First-principles data

Formula  Space group  Case  Theory  Remark  Result
amorphous SiO₂ with 4.1 F atoms/nm²  -  Hf atom (bonded to 4 N, and to O of the surface) of intact adsorbed Hf(NEtMe)4, adsorbate coverage of 0.69 per nm²  HSE06 ΔSCF on r2SCAN+rVV10 geometries  not checked against measurements; one small patch, and a learned potential made the glass; the surface is metastable, as it has a lower form; less sure for a transition metal in a compound  core-level Hf 4f7/2 binding-energy shift (relative to Hf bonded to 4 N in gaseous Hf(NEtMe)4) 1.12 eV
O vacancy near the interface of SiO₂ on Si₀.₇₅Ge₀.₂₅(110) strained to Si  -  d = 0.3 Å from interface 1 into a-SiO₂, local coordination 2 × Si  HISS  one site in one model; includes a wider rearrangement of the stack; the same calculation in HSE06 missed its lab check  effective correlation energy U (charge -1) -1.54 eV
GaAs  -  Ga_As–Te_As center, charge 0, spin 1/2, about Cs symmetry, nucleus: Ga with 1 Ga at 2.39 Å, 2 As at 2.44 Å and 1 Te at 2.77 Å, 2.39 Å from the atom with the most spin  DD-PBE0 on HSE06 geometries  -  net spin on the atom (in its Voronoi cell) 0.042 electrons
second transition state in the aqueous cleavage of the Si-Si bond of SiF3-Si(SiH3)2GeH3 (a cluster model of SiGe) by OH⁻  -  3 further explicit waters, etchant at 1 mol/L, associative path; at this point: Si-O forms  ωB97M-V/SMD//B3LYP-D4  -  Si-Si Wiberg bond order (bond to the leaving group) 0.79; intrinsic atomic orbital charge on the central Si 1.69 e; intrinsic atomic orbital charge on the leaving Si -0.19 e; Si-O Wiberg bond order (forming bond) 0.18
Ge dangling bond backed by two Si and one Ge near the interface of SiO₂ on relaxed Si₀.₅Ge₀.₅(001)  -  0.5 Å into the Si0.5Ge0.5 from interface 2, total charge 0, reaction: Ge-H → H in one of that atom's back bonds  HISS  one path at one site in one model; the products have a lower arrangement; the same calculation in HSE06 missed its lab check  reverse barrier 0.10 eV; reaction energy (final less initial state) 1.56 eV
the reaction Sc(cyclo[CCHCHCHCH])(Me-amd)(Cp)* → Sc(Me-amd)(Cp)* + cyclo[CCHCHCHCH]* on Sc/Si-terminated ScSi(010) (axes c < a < b)  -  Me-amd: N,N'-dimethylacetamidinate  rev-vdW-DF2  this method missed its lab check; an adsorbate's ring lies on the surface, and has nearly left its metal; the saddle is mainly another motion than the bond's breaking  activation barrier from the adsorbed reactant 0.28 eV
HfSiO₄  I4₁/amd, #141  F_O–La_Hf center, charge 0, atom: F with 1 Si at 1.65 Å, 1 La at 2.40 Å and 1 Hf at 2.43 Å, part of the defect  DFT (r2SCAN)  -  Bader charge of F (ground state) -0.86 e
formation of cyclo[CCCH₂CH₂CCCH₂CH]* and H* from cyclo[CCCH₂CH₂CCCH₂CH₂]* on the Ir(100) facet  -  -  harmonic transition-state theory on optB88-vdW//rev-vdW-DF2  the same calculation in rev-vdW-DF2 missed its lab check on barriers  log10 of the forward rate constant in s⁻¹ (200 °C) 5.1; log10 of the forward rate constant in s⁻¹ (300 °C) 6.6; log10 of the forward rate constant in s⁻¹ (400 °C) 7.6; log10 of the backward rate constant in s⁻¹ (300 °C, per site at unit coverages) 4.5
TiSi  Pnma, #62  point defect Arᵢ, lowest-energy site, Ar coordinated by 3 Ti and 1 Si, host Si pushed off lattice sites  DFT (r2SCAN)  rough, from a coarse k-mesh  relaxation volume 29.1 Å³
fifth intermediate in the aqueous cleavage of the Si-Si bond of SiF3-SiH3 (a cluster model of silicon) by NH2O⁻  -  3 further explicit waters, etchant at 1 mol/L, associative path; at this point: with the bond broken and a new group on the center  ωB97M-V/SMD//B3LYP-D4  -  intrinsic atomic orbital charge on the central Si 2.01 e; intrinsic atomic orbital charge on the leaving Si -0.28 e
romarchite (SnO)  -  N_O–V_O center, charge -1, atom: O with 4 Sn at 2.17 to 2.32 Å and 1 N at 2.78 Å, 2.8 Å from the defect  HSE06 ΔSCF on r2SCAN geometries  such values missed their lab check  core-level O 1s binding-energy shift (relative to the perfect crystal) -0.32 eV
aqueous-phase reaction of HF with SiH₂(SiH₃)-SiH₃ (Si cluster model) that breaks the Si-Si bond  -  extra explicit waters: 2, etchant: 1 M, mechanism: associative  ωB97M-V/C-PCM//B3LYP-D4  this method missed its lab check  Gibbs energy of the reactant complex relative to the separated reactants (25 °C) 35.5 kJ/mol; Gibbs energy of the first transition state relative to the separated reactants (Si-F forms and 2 H transfers, 25 °C) 139.6 kJ/mol; Gibbs energy of the intermediate relative to the separated reactants (adduct, 25 °C) 135.4 kJ/mol; Gibbs energy of the second transition state relative to the separated reactants (Si-Si breaks and H transfer, 25 °C) 143.2 kJ/mol; Gibbs energy of the product complex relative to the separated reactants (25 °C) -52.8 kJ/mol
Si on C's site near the interface of SiO2 on 4H-SiC(1-100)  -  2.1 Å into the 4H-SiC from interface 2, at a site bonded to 4 Si, Fermi level at the VBM of 4H-SiC, against Si and graphite  hybrid DFT (HSE06)  one site in one model; includes a wider rearrangement of the stack; its rebonding leaves an atom further out short of a bond; not converged with the cell's size; not checked against measurements  formation energy (charge +4) 2.61 eV
alpha-Al₂O₃  -  Ga_Al–V_O center, total magnetic moment 1 μB for q = -1 and 0 μB for q = -2  HSE06 + one-dimensional multiphonon theory  depends on where the coupling is taken; such values missed their lab check badly, and real capture can be far faster  direct multiphonon capture cross-section at 300 K (electron capture at charge -1) 1.1e-17 cm²; direct multiphonon capture cross-section at 150 K (electron capture at charge -1) 1.6e-18 cm²; direct multiphonon capture cross-section at 450 K (electron capture at charge -1) 3e-17 cm²; direct multiphonon capture coefficient at 300 K (electron capture at charge -1) 2.2e-10 cm³/s; activation energy of the capture cross-section near 300 K (electron capture at charge -1) 0.07 eV
amorphous oxide of In and Zn in the atomic ratio 1:2  -  In atom (with a share of the trapped electrons; neighbours O at 2.19, 2.20, 2.21, 2.26 and 2.28 Å; nearest metal Zn at 2.82 Å; 6.67 Å from the defect) at interstitial H (charge -1; as a hydroxyl; nearest metals Zn at 2.7 Å, In at 2.7 Å, Zn at 2.8 Å, Zn at 3.1 Å and Zn at 3.1 Å)  DFT (r2SCAN)  not checked against measurements; a learned potential made the glass; it may ionize in a larger cell; metals trap two of the electrons, and in HSE06 such forms are almost never as stable as charge +1; includes a lasting rearrangement of the glass; without the cell's charged background, about 0.2 eV higher per unit of positive charge; with the core hole its sign may differ  initial-state In 1s binding-energy shift (relative to its element's mean in the defect-free film) 0.10 eV; initial-state In 1s binding-energy shift (relative to the same atom without the defect) 0.06 eV
HfZrO4  Pc  Ta on Hf's site next to a vacancy of O, polar orthorhombic phase, Hf and Zr in alternate (001) planes, charge -3, on the O site with 2 Zr at 2.04 to 2.16 Å and 1 Hf at 2.13 Å  DFT (r2SCAN)  -  Bader charge of O (mean over 2 atoms 3.2 Å from the defect's centre) -1.34 e; Bader charge of O (mean over 3 atoms 3.5 Å from the defect's centre) -1.35 e; Bader charge of O (one atom 3.6 Å from the defect's centre) -1.31 e; Bader charge of O (one atom 3.7 Å from the defect's centre) -1.29 e; Bader charge of O (one atom 4.0 Å from the defect's centre) -1.35 e; Bader charge of O (one atom 4.9 Å from the defect's centre) -1.34 e
amorphous oxide of In and Ga in the atomic ratio 2:1  -  O atom (bonded to 2 In and 1 Ga; 3.96 Å from the defect) at two interstitial H from a split H2 (charge 0; as one H on metal and a hydroxyl; the metals nearest to either H are In at 1.8 Å, Ga at 2.6 Å, In at 2.7 Å, In at 2.7 Å and In at 2.8 Å)  LAK on r2SCAN geometries  such values missed their lab check; a learned potential made the glass  quadrupole coupling C_Q of ¹⁷O 5.45 MHz
monolayer of WS2  -  one impact of a neutral 25 eV Ar atom, incident along the normal, aimed at a point 0.1 Å from the middle of the widest gap between the top atoms, on a line that passes 1.73 Å from S at the top and 1.87 Å from S at the top, slab at 0 K, at the moment of the greatest force on the projectile  PBEsol on r2SCAN geometries  not checked against measurements; one trajectory, not a mean  potential energy (relative to the slab at rest and the projectile far away) 10.21 eV
otherwise H-covered Si(110)  -  band of the Si-H stretch of SiH bonded to three Si (2 modes per cell) beside the reacting site before the step AsH3(g) → AsH2* + H* (at two bonded surface atoms (bare Ge and bare Ge)), 1.3 nm² cell  DFT (PBEsol)  -  harmonic wavenumber (intensity-weighted mean) 2078 cm-1
bixbyite In2O3  Ia-3  N on O's site next to interstitial H, net spin 1 μB at charge +1 and 0 μB at charge 0, in a metastable form at charge 0  DD-r2SCAN + one-dimensional multiphonon theory with HSE06 coupling  one charge is never the lowest (negative U); other routes probably dominate; such values missed their lab check badly, and real capture can be far faster  direct multiphonon capture cross-section at 300 K (electron capture at charge +1) 6.3e-17 cm²
NH₂/H-terminated GaN(10-10) (NH₂ on every top Ga, H on every top N) with 1.0 NH₂ nm⁻² exchanged for Br  -  simulation cell with a 0.99 nm² cross-section parallel to the surface  rev-vdW-DF2//r2SCAN+rVV10  -  shift of the vacuum level from the unmodified surface (against the potential deep in the slab) 0.42 eV
amorphous 3:1:1 indium-gallium-zinc oxide  -  O atom (neighbours Ga at 1.85 Å (which has 4 O), In at 2.07 Å (6 O), In at 2.14 Å (6 O)), defect-free, melt-quenched sample 5  LAK ΔSCF on r2SCAN geometries  not checked against measurements; a learned potential made the glass  core-level O 1s binding-energy shift (relative to its element's mean in the defect-free film) 0.33 eV
antipolar orthorhombic (Pbca) Hf0.5Zr0.5O2 with Sr on 3.12% of the cation sites and compensating vacancies on 1.56% of the O sites  -  clamped to the polar phase's (111) plane at +1% biaxial strain, in its own lowest orientation, one quasi-random Zr16Hf15SrO63 cell  HSE06 on r2SCAN+rVV10 geometries  not checked against measurements  highest filled level relative to the polar Pca21 film's (aligned at the anions) -0.08 eV; lowest empty level relative to the polar Pca21 film's (aligned at the anions) 0.27 eV
AlP (F-43m) with 6.25% of the P atoms replaced by Te (1.5×10²¹ cm⁻³)  -  neutral dopants in a periodic supercell, undoped r2SCAN lattice parameters, without SOC  LAK on r2SCAN geometries  the same calculation in HSE06 missed its lab check  calculated change in the band gap on doping (between the host-like band edges) -0.045 eV
rhombohedral LiNbO₃  R3c, #161  point defect Gd_Nb, μ_i = μ_i(pure element) for every species  rev-vdW-DF2 with HSE06 band edges  the guest's 4f shell is frozen; not checked against measurements  formation energy with Fermi level in mid gap 1.56 eV; most stable charge with Fermi level in mid gap -2 e
amorphous In-Zn oxide (In:Zn = 2:1)  -  O atom (neighbours In at 2.14 Å (which has 5 O), In at 2.17 Å (6 O), In at 2.19 Å (5 O), In at 2.25 Å (5 O); 2.91 Å from the defect) at an O vacancy (charge +2; the missing O was bonded to 2 In and 2 Zn; nearest metals Zn at 2.0 Å, In at 2.2 Å, Zn at 2.3 Å, In at 2.4 Å and In at 3.6 Å)  LAK with a full core hole on r2SCAN geometries  such values missed their lab check; a learned potential made the glass; includes a lasting rearrangement of the glass  shift of the onset of the O K-edge absorption (relative to the same atom without the defect) 0.00 eV; shift of the centroid of the O K-edge absorption (relative to the same atom without the defect) -0.13 eV
monoclinic HfO₂(-111) surface, hydroxylated to 2.3 terminal OH nm⁻² and 2.3 bridging OH nm⁻², with 2.3 H₂O nm⁻²  -  reaction O-H* + ZrCp(NMe2)3 → O-Zr(C5H5)(NMe2)2* + HNMe2 (first ligand exchange), cell cross-section 1.31 nm² parallel to the surface  transition-state theory on ωB97M-V//r2SCAN+rVV10  r2SCAN+rVV10 missed its lab check on barriers  log10 of the rate constant of crossing the barrier in s⁻¹ (from the adsorbed state, 100 °C) 10.8; log10 of the rate constant of crossing the barrier in s⁻¹ (from the adsorbed state, 200 °C) 11.3; log10 of the rate constant of crossing the barrier in s⁻¹ (from the adsorbed state, 300 °C) 11.6; log10 of the rate constant of crossing the barrier in s⁻¹ (from the adsorbed state, 400 °C) 11.9
Si0.5Ge0.5(100)-(2×1), with one Cl on each dimer atom  -  Cl atom (bonded to Si of the surface; Cl-surface Si 2.11 Å) of reacted Cl2 (split into 2 × Cl (on Si)), coverage 0.82 per nm²  r2SCAN ΔSCF on r2SCAN+rVV10 geometries  one random arrangement of the alloy; other products may be lower  core-level Cl 2p3/2 binding energy (from the vacuum level of the adsorbate-free surface, calibrated to one measured line) 204.71 eV
Al substituting for Si at the (131) twin boundary in C54 TiSi₂  -  solute loading 2.74 atoms nm⁻², a the shortest axis, c the longest  LAK + Landauer transport  the same calculation in r2SCAN missed its lab check on pure metals' clean boundaries; may not be converged  specific resistance added to the clean boundary's -0.36 fΩ m²; specific resistance 1.55 fΩ m²; mean electron reflection probability 49.4 %; Landauer conductance per area 0.3181 ×10¹⁵ S/m²
gaseous ScCp2H⁺  -  doublet, rearranged, cation of: bis(cyclopentadienyl)hydridoscandium  ωB97X-D3(BJ)  -  Hirshfeld charge on the Sc atom 0.55 e; Hirshfeld spin population on the Sc atom 0.43
Ga-doped polar orthorhombic ZrO₂ (Pca2₁) with Ga on 6.25% of cation sites and charge-compensating vacancies on 1.56% of O sites  -  in-plane cell vectors of the polar phase's (111) plane scaled by +2% biaxial strain, own orientation of lowest energy, one special quasi-random Zr₃₀Ga₂O₆₃ cell  r2SCAN+rVV10  -  mean Bader charge of Ga 2.00 e; mean Bader charge of Zr 2.69 e; mean Bader charge of O -1.34 e
diffusion of interstitial Ru along the Σ3(112)[1-10] symmetric tilt grain boundary of RuAl with the CsCl structure  -  -  DFT (r2SCAN)  not checked against measurements; the defect's lowest form includes an antisite, and might come apart  segregation energy from the same defect in bulk RuAl (negative if bound) -0.89 eV